Simulation summary

Within r2SCAN, the 9 non-hydroxyl O atoms (those within 4 Å of the defect) at interstitial H (charge +1; as a hydroxyl; nearest metals Zn at 2.3 Å, Zn at 2.5 Å, In at 2.5 Å, In at 2.6 Å and In at 2.8 Å) in InGaZnO4 in the amorphous state (remark: not checked against measurements; a learned potential made the glass; without the cell's charged background, about 0.2 eV higher per unit of positive charge) is found to have a mean initial-state O 1s core-level shift (CLS) in binding energy vs. the same atoms without the defect of 0.08 eV.
the Si2Cl6 adsorption complex on an amorphous SiO2 surface carrying Si-CH3 groups (4.1 groups/nm²) (non-dissociative adsorption, θ = 0.69 nm⁻²) was studied in RPBE-D3//r²SCAN+rVV10 (remark: not checked against measurements; one small patch, and a learned potential made the glass), where its E_ad (negative values indicate attraction to the surface) equals -0.54 eV.